Simulation summary

compound, system, method, remark, standard Gibbs energy change at 25 °C [kJ/mol]
"aqueous conversion of [CrO2F2] (tetrahedral, singlet) to [CrO2F2(H2O)] (square pyramidal, singlet)", balanced by liquid water, PBE0-D3(BJ)/SMD//B3LYP-D4 with no outer waters, not checked against measurements, 18.4
"the aqueous conversion of [Co(C3H4N2)2(H2O)4]²⁺ (octahedral, quartet, ligand bound by 2 ring N, protonated at ring N ×2) to [Co(C3H4N2)2(H2O)3]²⁺ (trigonal bipyramidal, quartet, ligand bound by 2 ring N, protonated at ring N ×2)", "balanced by liquid water; ligand, in any protonation state: imidazole", PBE0-D3(BJ)/SMD//B3LYP-D4 with no outer waters, not checked against measurements, 12.6
"the aqueous conversion of [VO2(C4H6O6)(H2O)3]⁺ (distorted octahedral, singlet, ligand bound by 1 carboxyl O, protonated at alcohol O ×2 and carboxyl O ×2) to [VO(C4H5O6)(OH)(H2O)2]⁺ (octahedral, singlet, ligand bound by 1 alcohol O and 1 carboxyl O, protonated at alcohol O and carboxyl O ×2)", "balanced by liquid water; ligand, in any protonation state: L-tartrate", LC-ωPBE-D3(BJ)/SMD//B3LYP-D4 with no outer waters, not checked against measurements, -18.6
"aqueous conversion of [TaOCl(OH)3(H2O)]⁻ (distorted octahedral, singlet) to [TaCl(OH)5]⁻ (octahedral, singlet)", balanced by liquid water, ωB97M-V/SMD//B3LYP-D4 with no outer waters, not checked against measurements, -0.3
"aqueous conversion of [In(C2H4NO2)2(H2O)2]⁺ (octahedral, singlet, ligand bound by 2 amine N and 2 carboxyl O) to [In(C2H4NO2)2(H2O)3]⁺ (capped octahedral, singlet, ligand bound by 2 amine N and 2 carboxyl O)", "balanced by liquid water; ligand, in any protonation state: glycinate", ωB97M-V/SMD//B3LYP-D4 with 12 explicit outer waters and a learned potential's vibrations, not checked against measurements; unsure by about 10 kJ/mol, 5.0
"aqueous conversion of [Cu(C2H4NO2)(H2O)3]⁺ (square pyramidal, doublet, ligand bound by 1 O on N and 1 carbonyl O, protonated at amide N) to [Cu(C2H4NO2)(H2O)4]⁺ (octahedral, doublet, ligand bound by 1 O on N and 1 carbonyl O, protonated at amide N)", "balanced by liquid water; ligand, in any protonation state: acetohydroxamate", ωB97M-V/SMD//B3LYP-D4 with no outer waters, not checked against measurements, 5.8
"aqueous conversion of [Cd(SO4)(H2O)5] (octahedral, singlet, ligand bound by 1 sulfuryl O) to [Cd(SO4)(H2O)4] (trigonal bipyramidal, singlet, ligand bound by 1 sulfuryl O)", "balanced by liquid water; ligand, in any protonation state: sulfate", ωB97M-V/SMD//B3LYP-D4 with no outer waters, not checked against measurements, 14.3
"aqueous conversion of [W(OH)5(H2O)]⁻ (distorted octahedral, triplet) to [W(OH)5]⁻ (trigonal bipyramidal, triplet)", balanced by liquid water, LC-ωPBE-D3(BJ)/SMD//B3LYP-D4 with no outer waters, not checked against measurements, -5.3
"aqueous conversion of [ZrCl(OH)4(H2O)]⁻ (distorted octahedral, singlet) to [ZrCl(OH)4]⁻ (trigonal bipyramidal, singlet)", balanced by liquid water, LC-ωPBE-D3(BJ)/SMD//B3LYP-D4 with no outer waters, not checked against measurements, -1.5
"aqueous conversion of [Ni(C2H4NO2)(H2O)4]⁺ (octahedral, triplet, ligand bound by 1 O on N and 1 carbonyl O, protonated at amide N) to [Ni(C2H4NO2)(H2O)5]⁺ (octahedral, triplet, ligand bound by 1 carbonyl O, protonated at amide N)", "balanced by liquid water; ligand, in any protonation state: acetohydroxamate", ωB97M-V/SMD//B3LYP-D4 with no outer waters, not checked against measurements; a structure keeps a stray imaginary mode, 31.7
"aqueous conversion of [Hf(HPO4)(H2O)6]²⁺ (dodecahedral, singlet, ligand bound by 2 phosphoryl O, protonated at phosphoryl O) to [Hf(H2PO4)(OH)(H2O)4]²⁺ (pentagonal bipyramidal, singlet, ligand bound by 2 phosphoryl O, protonated at phosphoryl O ×2)", "balanced by liquid water; ligand, in any protonation state: phosphate", PBE0-D3(BJ)/SMD//B3LYP-D4 with no outer waters, not checked against measurements, -4.5
"aqueous conversion of [Cd(HO2)3(H2O)2]⁻ (distorted trigonal bipyramidal, singlet, ligand bound by 3 O, protonated at O ×3) to [Cd(HO2)3(H2O)]⁻ (tetrahedral, singlet, ligand bound by 3 O, protonated at O ×3)", "balanced by liquid water; ligand, in any protonation state: peroxide", ωB97M-V/SMD//B3LYP-D4 with no outer waters, not checked against measurements, 1.1
"aqueous conversion of [Ce(SO4)2(H2O)5] (distorted capped square antiprismatic, singlet, ligand bound by 4 sulfuryl O) to [Ce(SO4)2(H2O)4] (dodecahedral, singlet, ligand bound by 4 sulfuryl O)", "balanced by liquid water; ligand, in any protonation state: sulfate", PBE0-D3(BJ)/SMD//B3LYP-D4 with no outer waters, not checked against measurements, 1.5
"aqueous conversion of [Zr(OH)5(H2O)]⁻ (distorted octahedral, singlet) to [Zr(OH)5]⁻ (trigonal bipyramidal, singlet)", balanced by liquid water, r²SCAN-D4/SMD//B3LYP-D4 with no outer waters, not checked against measurements, 1.0
"aqueous conversion of [MoO2(PO4)(OH)(H2O)]²⁻ (distorted octahedral, singlet, ligand bound by 2 phosphoryl O) to [MoO3(HPO4)]²⁻ (tetrahedral, singlet, ligand bound by 1 phosphoryl O, protonated at phosphoryl O)", "balanced by liquid water; ligand, in any protonation state: phosphate", ωB97M-V/SMD//B3LYP-D4 with no outer waters, not checked against measurements, -14.4
"aqueous conversion of [ZrF(OH)2(H2O)4]⁺ (pentagonal bipyramidal, singlet) to [ZrF(OH)2(H2O)5]⁺ (dodecahedral, singlet)", balanced by liquid water, ωB97M-V/SMD//B3LYP-D4 with no outer waters, not checked against measurements, 20.3